A single oxygen impurity atom in Lu2N3Ti2 (R-3m, rhombohedral) was studied in r2SCAN meta-GGA, where its enthalpy of solution of O substituting for N equals -6.70 eV, its N-site substitutional solution enthalpy of O at solute saturation equals 0.08 eV and its ΔV per O-for-N substitution equals -1.3 Å3.
A single oxygen impurity atom in N4Th3Ti (Pmmm, orthorhombic) was studied in r2SCAN meta-GGA, where its enthalpy of solution of O substituting for N equals -5.25 eV, its N-site substitutional solution enthalpy of O at solute saturation equals 0.77 eV and its ΔV per O-for-N substitution equals -1.3 Å3.
A single oxygen impurity atom in CeGdN2 (R-3m, rhombohedral) was studied in r2SCAN meta-GGA, where its enthalpy of solution of O substituting for N equals -6.54 eV, its N-site substitutional solution enthalpy of O at solute saturation equals 0.01 eV and its ΔV per O-for-N substitution equals -0.1 Å3.
Within r2SCAN meta-GGA, a dilute O solute in Th4TiN5 (Immm) is found to have an enthalpy of solution of O substituting for N of -5.33 eV, a N-site substitutional solution enthalpy of O at solute saturation of 0.69 eV and a ΔV per O-for-N substitution of -1.4 Å3.
Within r2SCAN meta-GGA, a single oxygen impurity atom in Hf6N9Sc8 (R3m, rhombohedral) is found to have an enthalpy of solution of O substituting for N of -7.55 eV, a N-site substitutional solution enthalpy of O at solute saturation of -0.54 eV and a ΔV per O-for-N substitution of -1.6 Å3.
Within r2SCAN meta-GGA, a dilute O solute in Lu2HfN3 (P-3m1) is found to have an enthalpy of solution of O substituting for N of -5.77 eV, a N-site substitutional solution enthalpy of O at solute saturation of 0.27 eV and a ΔV per O-for-N substitution of -1.0 Å3.